First-principles data

Compound; Space group; System; Method; Remark; Result
Al(N(CH3)2)(C2H5)* → Al(C2H5)* + N(CH3)2* on the Al-terminated Al3Ta(110) surface; -; -; optB88-vdW//rev-vdW-DF2; the same calculation in rev-vdW-DF2 missed its lab check; forward activation barrier from the adsorbed reactant 0.95 eV
Sc-doped wurtzite AlN with Sc on 25% of cation sites; -; (0001) epitaxial film, +2% biaxial strain, alloy modeled by one Al36Sc12N48 SQS; DFT (LDA); not checked against measurements; "lattice constant a 3.267 Å; lattice constant c 4.812 Å"
Ba4Bi3; I-43d; relaxed using the r2SCAN functional; r2SCAN + SOC; without dispersion, so weakly bound layers or chains may lie too far apart; product of bulk resistivity and electron mean free path, ρ₀λ, for constant mean free path 79.1 ×10⁻¹⁶ Ω m²
interstitial F at the coincidence interface of Pnma NiSi(010) with two sheets of graphene; -; most stable site, one solute atom per 1.13 nm², matched at 4:21 surface cells, rotated by 12.6°, graphene strained by 2.4% and 1%; r2SCAN+rVV10; an idealized interface, with no sites tried inside the graphene; "nearest Si neighbor distance of the F solute 1.60 Å; QTAIM charge of the F solute -0.92 e; fluorine solute atomic volume from Voronoi analysis 18.2 Å3"
amorphous SiO2 on an amorphous InGaZnO4 substrate (structural model 2); -; "O atom (bonded to 2 Si at 1.54 to 1.66 Å with an angle of 160°; 2.4 Å from the defect's centre; 2.8 Å into the amorphous SiO2 from the interface) at an O vacancy (charge +2; 0.4 Å into the amorphous SiO2 from the interface) in a stack"; DFT-HSE06; "one small model of the interface; includes a wider rearrangement of the stack"; net charge on O from ground-state IAO population analysis -0.88 e
gas-phase electron-impact dissociative ionization AlFI2 + e⁻ → F⁺ + AlI2 + 2e⁻; -; -; r2SCAN-D4//ωB97X-D3(BJ); not checked against measurements; reaction threshold energy from thermochemistry at 0 K 23.83 eV
a shorted capacitor of tetragonal (P4mm) PbZr0.5Ti0.5O3 (001) between SrO-ended SrRuO3(001) electrodes; -; 17 cation planes thick, ending in (Zr,Ti)O2, ordered alloy, cubic perovskite SrRuO3 strained to fit the film, abrupt single-domain model; RPBE on r2SCAN+rVV10 geometries; "the same calculation in HSE06 missed its lab check; sensitive to spin; a band edge is near the Fermi level in r2SCAN+rVV10, so carriers may spill into the film"; "electron SBH at the interface on the tail side of the polarization vector 1.90 eV; electron barrier height for polarization directed toward the interface 0.04 eV; hole barrier Φh at the interface with negative bound polarization charge 0.63 eV; hole barrier height for polarization directed toward the interface 2.49 eV"
second transition state in the aqueous cleavage of the Si-O bond of Si(CH2Cl)(OH)2-OSiH3 (a cluster model of a low-k film or a silane's monolayer) by H3PO4; -; "3 further explicit waters, etchant at 1 mol/L, associative path; at this point: Si-O breaks and H transfer"; B3LYP-D4/C-PCM; -; "Si–O_LG distance (LG: leaving group) 1.935 Å; absolute value of the imaginary frequency 701 1/cm"
a-TiO2 with a surface OH coverage of 4.1 per nm²; -; reaction O-H* + Mo(NMe2)4 → O-Mo(NMe2)3* + HNMe2 (Mo(NMe2)4 = tetrakis(dimethylamido)molybdenum), supercell area of 1.46 nm²; optB88-vdW//r2SCAN+rVV10; "r2SCAN+rVV10 missed its lab check on barriers; a lower path may exist; an electron probably moves on adsorption; one patch of a glass that a learned potential made"; activation barrier relative to the adsorbed state 0.50 eV
low-density non-crystalline InGaZnO4 (mass density 4.75 g/cm³); -; "Ga atom (neighbours O at 1.84, 1.88 and 1.92 Å; H at 1.53 Å; nearest metal In at 2.99 Å; 1.53 Å from the defect) at an O vacancy holding one H (charge -1; as H on metal; the missing O was bonded to 1 In, 1 Ga and 1 Zn; nearest metals In at 2.0 Å, Zn at 2.0 Å, Ga at 2.0 Å, Ga at 3.0 Å and Zn at 3.7 Å)"; LAK ΔSCF on r2SCAN geometries; "not checked against measurements; a learned potential made the glass; it may ionize in a larger cell; metals trap two of the electrons, and in HSE06 such forms are almost never as stable as charge +1; without the cell's charged background, about 0.2 eV higher per unit of positive charge"; Ga 2p core-level binding energy shift relative to the Ga average in the defect-free film -0.27 eV
the reaction H2O* → OH* + H* on Si-terminated CoSi2(111) precovered with 16.1 Si per nm²; -; 1.12 nm² cell; harmonic transition-state theory on r2SCAN+rVV10//rev-vdW-DF2; the same calculation in rev-vdW-DF2 missed its lab check on clean surfaces' barriers; "log10 of the forward rate coefficient in s⁻¹ at 200 °C 10.4; log10 of the forward rate coefficient in s⁻¹ at 300 °C 10.4; log10 of the forward rate coefficient in s⁻¹ at 400 °C 10.4; log10 of the backward rate constant in site⁻¹ s⁻¹ at 300 °C and unit coverages -2.1; log10 of the probability of reaction per surface impingement from the gas at 300 °C -2.0"
SiH(GeH3)2-SiH3/H2O etch reaction (SiGe cluster model, Si-Si bond breaking, aqueous); -; pure water, 3 explicit water molecules added, direct reaction, no adduct formed; LC-ωPBE-D3(BJ)/SMD//B3LYP-D4; this method missed its lab check; "free energy of activation ΔG_act (25 °C, max. rise from reactants or any prior minimum) 161.0 kJ/mol; common logarithm of the transition-state theory (TST) rate per bond per second in pure water at 25 °C -15.4"
gas-phase ion-pair formation e⁻ + In(dmp) → In⁻ + dmp⁺ (rearranged) + e⁻; -; dmp: 3-dimethylaminopropyl; r2SCAN-D4//ωB97X-D3(BJ); "not checked against measurements; an atom's spin-orbit lowering may be too small"; reaction threshold energy from thermochemistry at 0 K 6.99 eV
zinc-blende BP; F-43m; interstitial Ni, neutral; r2SCAN + T-matrix and Boltzmann transport; this method missed its lab check; "lattice thermal conductivity at 300 K for a defect concentration of 1 × 10¹⁷ cm⁻³ 470 W/m·K; lattice thermal conductivity κL (300 K, 1e18 defects/cm³) 454 W/m·K; κL at 300 K with 1 × 10¹⁹ defects/cm³ 393 W/m·K; κph (T = 300 K, N_def = 1 × 10²⁰ cm⁻³) 219 W/m·K; phononic thermal conductivity at 300 K with 1 × 10²¹ defects per cubic centimetre 63.9 W/m·K"
parallel bilayer InSe sliding from the AbbA BccB to the AbbA CaaC configuration; -; out-of-plane pressure of 2 GPa, stacking labeled bottom to top, anions in uppercase; optB86b-vdW; not checked against measurements; "lattice parameter fixed to that of the isolated monolayer 4.022 Å; change in the electrostatic potential step (top vacuum minus bottom vacuum) 29.6 mV; switchable out-of-plane polarization P_2D (half the absolute change in dipole per area) 0.131 pC/m; C11 component of the monolayer's 2D stiffness tensor 52.7 N/m; C12 component of the monolayer's 2D stiffness tensor 14.4 N/m"
interstitial H near the interface of nitrided SiO2 on 4H-SiC(11-20); -; 3.8 Å into the 4H-SiC from interface 2, bonded to 1 C + 1 Si at charge +1, bonded to 3 Si at charge -1; TASK; "one site in one model; shallow levels aren't counted"; "favored charge state with the Fermi energy at the 4H-SiC VBM 1 e; q(EF = EC), 4H-SiC -1 e"
cubic diamond (carbon); -; substitutional Pt, net charge: -1, number of unpaired electrons: 3; DFT-HSE06; "its small supercell probably lowers the symmetry; from a small supercell, whose images affect the defect strongly"; "on-site force constant of Pt along the softest direction 46.0 eV/Å²; intermediate principal value of the onsite force-constant tensor Φii of the platinum atom 46.3 eV/Å²; Pt self-force constant along the stiffest principal axis 46.3 eV/Å²"
indium monophosphide; F-43m; stretched equally in all directions within (111), thickness unconstrained; DFT-r2SCAN; -; "E_strain at 12% biaxial strain 257.7 meV atom⁻¹; E_strain at 14% biaxial strain 333.3 meV atom⁻¹; E_strain at 16% biaxial strain 413.4 meV atom⁻¹; E_strain at 18% biaxial strain 496.5 meV atom⁻¹; E_strain at 20% biaxial strain 581.6 meV atom⁻¹; E_strain at 22% biaxial strain 667.5 meV atom⁻¹"
gas-phase electron-impact dissociative ionization OsO4 + e⁻ → O⁺ + OsO3 + 2e⁻; -; -; ωB97M-V//ωB97X-D3(BJ); not checked against measurements; reaction threshold energy from thermochemistry at 0 K 17.85 eV
reaction Ru(cymene)(tmm)* → Ru(CH2C(CH)CH2)(cymene)* + H* on Ru(0001) precovered with 10.1 H per nm²; -; 1.59 nm² cell, cymene: p-cymene, tmm: trimethylenemethane; RPBE//rev-vdW-DF2; "the search may have missed a lower arrangement of the layer; the clean surface's value is doubtful; the top lies below the separated reactants or products"; change in apparent activation energy relative to the clean surface, both measured from the gas phase 0.15 eV
Tl-doped SiGe (F-43m, 7.3×10²⁰ cm⁻³, 3.12% of Si sites substituted); -; periodically doped ordered alloy, neutral impurities, r2SCAN cell parameters from before doping, excluding SOC; HSE06 on r2SCAN geometries; this method missed its lab check; "optical (conductivity) effective mass of holes 0.331 m₀; unscreened plasma frequency 1.75 eV"
amorphous SiO2 with one OH group per six Si atoms (Si36O75H6 model); -; one H2O molecule, most stable location in one simulation box, center-to-nearest-atom distance in undisturbed glass: 2.45 Å, shortest contact: O···H 1.73 Å; PBE0-D3(BJ) on r2SCAN+rVV10 geometries; "not checked against measurements; the glass is a bond-switching model"; incorporation energy E_inc (free-gas reference, negative means bound) -0.68 eV
pristine (10-10) facet of hexagonal wurtzite ZnO; -; etch step CH3Cl(g) → CH3 (on 1 O) + Cl (on 2 Zn) (CH3Cl breaking its C-Cl bond), in-plane cell area of 1.34 nm²; r2SCAN+rVV10; charges from the smooth valence density; "Bader charge of the reacting Zn atom at the transition state 1.24 e; Bader charge of the reacting O atom at the transition state -1.16 e; Bader charge of the reacting C atom at the transition state 0.10 e; Bader charge of the reacting Cl atom at the transition state -0.49 e"
an adlayer of atomic N on Si/Ti-terminated C54-TiSi2(131) (axes a < b < c); -; 1.11 nm² cell; harmonic free energies on rev-vdW-DF2; "not checked against measurements; rough, and ignores reactions; a lower bound, as no denser layer was counted"; "thermodynamic equilibrium coverage (T = 200 °C, p = 10 Pa N2) 16.3 per nm²; thermodynamic equilibrium coverage (T = 300 °C, p = 10 Pa N2) 16.3 per nm²; thermodynamic equilibrium coverage (T = 400 °C, p = 10 Pa N2) 16.3 per nm²"
gas-phase reaction GeH3(OMe) → GeH4 + HCHO; -; -; ωB97M-V//PBE0-D3(BJ); "not checked against measurements; a structure keeps a stray imaginary mode"; "Δ‡H at 298 K (one step) 279.1 kJ/mol; one-step activation free energy at 298 K and 1 bar 281 kJ/mol; one-step activation free energy at 500 K and 1 bar 282 kJ/mol; one-step activation free energy at 700 K and 1 bar 284 kJ/mol"
Ga(OH)2(H2O)-NHGa(OH)2(H2O) + HF2⁻ + NH4⁺ reaction (aqueous, Ga-N cleavage, GaN cluster model); -; route starting with metal binding of the new group, in 1 M pre-associated etchant with 3 extra explicit solvent waters; LC-ωPBE-D3(BJ)/SMD//B3LYP-D4; "this method missed its lab check; includes the metal's uptake of water; the metal may hold too few waters; forms with a further bridge, which can be much lower, were left out"; "reactant-complex free energy at 25 °C, referenced to the free reactants -10.7 kJ/mol; G(TS1) − G(separated reactants) for Ga–F formation at 25 °C 11.5 kJ/mol; free energy of intermediate 1 (bond not yet cleaved, new ligand other than water bound to the metal) at 25 °C with respect to the separated reactants -22.0 kJ/mol; G(TS2) − ΣG(isolated reactants) for the Ga–F bond-forming step at 25 °C 4.0 kJ/mol; relative free energy of the bond-intact second intermediate bearing a new non-aqua ligand on the metal (25 °C, sum of isolated reactants set to zero) -31.9 kJ/mol; ΔG(TS3, Ga–N cleavage) vs. separated reactants at 25 °C 21.2 kJ/mol"
copper; Fm-3m; freestanding 2.32 nm (100) film, [011] transport, 13 ML slab, 300 K; PBEsol on rescaled r2SCAN geometries; not checked against measurements; "width-normalized ballistic conductance 34.3 G₀/nm; ballistic conductance per unit area 1.15 ×10¹⁵ S/m²; ballistic conductance per area normalized to the bulk value 0.969; σ/σ_bulk in the constant relaxation time approximation with τ = τ_bulk 0.921"
W; Im-3m; As on W's site; LAK + defect scattering theory; spin-orbit coupling would change it; specific residual resistivity (dilute limit) 12.3 μΩ cm per at.%
amorphous Hf2Si2O5N2; -; reaction Si-N + H2O → Si-OH + H-N of one molecule with one Si-N bond, at one 1.69 Å bond picked as typical, with the attacked Si bonded to 3 O and 1 N, and the leaving N to 2 Si and 1 Hf at angles of 121° and 139° to the bond; r2SCAN+rVV10; "this method missed its lab check on reaction energies; a learned potential made the glass; other bonds change too; the search is unsure in glasses with a metal; the attacked bond doesn't fully break"; ΔrE relative to the infinitely separated molecule and glass, negative if exoergic 0.27 eV
Rh in place of one Ru atom 1.3 Å below the Al-terminated RuAl(100) surface; -; -; RPBE on rescaled rev-vdW-DF2 geometries; the same calculation in rev-vdW-DF2 missed its lab check on pure metals; "substitutional formation energy E_form (Rh supplied by solid rhodium, Ru removed to solid ruthenium) -0.86 eV; E_seg (vs. equivalent site 4.3 Å deep, negative when this site is preferred) 0.16 eV"
amorphous In-Ga-Zn oxide (In:Ga:Zn = 2:2:1); -; O atom (bonded to 2 In and 1 Ga at 1.81 to 2.50 Å), defect-free, quenched sample 3; DFT-r2SCAN; "such values missed their lab check; a learned potential made the glass"; "C_Q(¹⁷O) 5.59 MHz; asymmetry parameter of the nuclear quadrupole interaction 0.33"
N out-diffusion at Si-terminated IrSi(011); -; axes b < a < c, 1.3 N atoms/nm², from its most stable site 2.15 to 4.3 Å deep to that up to 2.15 Å deep; rev-vdW-DF2 + harmonic transition-state theory; "not checked against measurements; a whole plane shifted sideways, so it may depend on the slab's size"; "log₁₀(k/s⁻¹) at 200 °C -0.9; log₁₀(k/s⁻¹) at 300 °C 1.6; log₁₀(k/s⁻¹) at 400 °C 3.3"